Q: What does r2SCAN meta-GGA give for Ti₆Sn₂C₅ [R-3m, No. 166]?
A: The net moment is 0.00 μB per atom.

Q: What does r2SCAN meta-GGA give for Mg5ZnO6 [P-3m1]?
A: The net moment is 0.00 μB per atom.

Task: estimate the r2SCAN meta-GGA result for Li₃Zn₂SbO₆ [C2/m, No. 12].
Answer: net moment 0.00 μB per atom

Q: What does DFT (PBE) give for Ba₂Au [P-3m1, No. 164]?
A: The net moment is 0.00 μB per atom.

Q: What does r2SCAN+rVV10 give for PbAs₂O₆ [P-31m, No. 162]?
A: The net moment is 0.00 μB per atom.

Q: What does DFT (PBE) give for CsTa₃Se₆ [P-31m, No. 162]?
A: The net moment is 0.00 μB per atom.

Q: What does r2SCAN+rVV10 give for ScZr₂Po₄Te₂ [C2/m, No. 12]?
A: The net moment is 0.00 μB per atom.

Q: What does r2SCAN+rVV10 give for ThAsS [P4/nmm, No. 129]?
A: The net moment is 0.00 μB per atom.

Q: What does r2SCAN+D4 give for aluminum oxychloride [Pmmn, No. 59]?
A: The net moment is 0.00 μB per atom.

Task: estimate the DFT (PBEsol) result for LaCuGa [Pnma, No. 62].
Answer: net moment 0.00 μB per atom

Q: What does r2SCAN+rVV10 give for LiIr [P63/mmc]?
A: The net moment is 0.00 μB per atom.

Task: estimate the optB86b-vdW result for thorium oxyselenide [P4/nmm, No. 129].
Answer: net moment 0.00 μB per atom